Calculated properties

compound; space group; case; functional; remark; result; experiment
TaSnSe4; No. 187; -; PBE+D3(BJ); doubtful: the cell is unstable against strain in DFT; "elastic constant C11 129.1 GPa; elastic constant C12 42.70 GPa; elastic constant C13 17.37 GPa; elastic constant C33 57.52 GPa; elastic constant C44 -58.28 GPa"; -
TiSnS; No. 156; -; MACE-MPA-0 (machine-learned potential); -; "elastic constant C11 98.04 GPa; elastic constant C12 33.93 GPa; elastic constant C13 -4.29 GPa; elastic constant C33 52.52 GPa; elastic constant C44 -4.55 GPa"; -
Zn5Pb; R32; -; PET-OMAD-S (machine-learned potential); -; "elastic constant C11 84.68 GPa; elastic constant C12 80.10 GPa; elastic constant C13 44.39 GPa; elastic constant C33 68.57 GPa; elastic constant C44 20.55 GPa"; -
Ni4CuAl5; No. 83; -; SevenNet-0 (machine-learned potential); -; "elastic constant C11 166.8 GPa; elastic constant C12 108.5 GPa; elastic constant C13 151.7 GPa; elastic constant C33 202.9 GPa; elastic constant C44 57.45 GPa"; -
L21 Ni2MnGa; -; -; CHGNet 0.3.0 (machine-learned potential); -; "elastic constant C11 122.9 GPa; elastic constant C12 135.1 GPa; elastic constant C44 45.59 GPa"; C11 = 152 GPa (L2_1), C12 = 143 GPa (L2_1), C44 = 102 GPa (L2_1 austenite, single crystal, 300 K, near-stoichiometric, ultrasound)
Sr2AgO6I; No. 225; on the lattice of Ba2AgO6I; MACE-MPA-0 (machine-learned potential); -; "elastic constant C11 96.70 GPa; elastic constant C12 38.18 GPa; elastic constant C44 -8.29 GPa"; -
HfGeO4; No. 115; -; DFT (PBE); doubtful: the cell is unstable against strain in DFT; "elastic constant C11 238.9 GPa; elastic constant C12 259.6 GPa; elastic constant C13 72.81 GPa; elastic constant C33 179.0 GPa; elastic constant C44 -665.0 GPa"; -
SnWS5; No. 107; -; PET-OMAD-S (machine-learned potential); -; "elastic constant C11 6.52 GPa; elastic constant C12 75.70 GPa; elastic constant C13 4.82 GPa; elastic constant C33 7.38 GPa; elastic constant C44 1.35 GPa"; -
Hg2CuSn; No. 225; -; PET-OMat-S (machine-learned potential); -; "elastic constant C11 39.56 GPa; elastic constant C12 50.40 GPa; elastic constant C44 -13.70 GPa"; -
Na2Zn2CS; P4mm; -; SevenNet-l3i5 (machine-learned potential); -; "elastic constant C11 45.85 GPa; elastic constant C12 76.18 GPa; elastic constant C13 10.21 GPa; elastic constant C33 52.36 GPa; elastic constant C44 -12.39 GPa"; -
ScGaN2; No. 166; on the lattice of ScInN2; PET-OMAD-S (machine-learned potential); -; "elastic constant C11 251.9 GPa; elastic constant C12 68.93 GPa; elastic constant C13 11.57 GPa; elastic constant C33 287.5 GPa; elastic constant C44 21.00 GPa"; -
KNbSe3; No. 160; -; MACE-MPA-0+D3(BJ) (machine-learned potential); -; "elastic constant C11 52.37 GPa; elastic constant C12 38.27 GPa; elastic constant C13 28.74 GPa; elastic constant C33 53.11 GPa; elastic constant C44 0.02 GPa"; -
GaCuS2; No. 156; -; DFT (PBEsol); doubtful: the cell is unstable against strain in DFT; "elastic constant C11 104.8 GPa; elastic constant C12 99.31 GPa; elastic constant C13 65.71 GPa; elastic constant C33 192.8 GPa; elastic constant C44 5.07 GPa"; -
LaScO3; P3m1; -; DFT (PBE); doubtful: the cell is unstable against strain in DFT; "elastic constant C11 181.8 GPa; elastic constant C12 135.2 GPa; elastic constant C13 63.69 GPa; elastic constant C33 110.4 GPa; elastic constant C44 54.17 GPa"; -
Ca2H3NO6; P-62m; -; DFT (PBEsol); doubtful: the cell is unstable against strain in DFT; "elastic constant C11 109.5 GPa; elastic constant C12 68.03 GPa; elastic constant C13 35.95 GPa; elastic constant C33 134.9 GPa; elastic constant C44 -987.7 GPa; shear modulus (Hill average) 27.77 GPa"; -
fcc W; -; -; r2SCAN meta-GGA; doubtful: the cell is unstable against strain in DFT; "elastic constant C11 22.64 GPa; elastic constant C12 457.5 GPa; elastic constant C44 -206.4 GPa"; -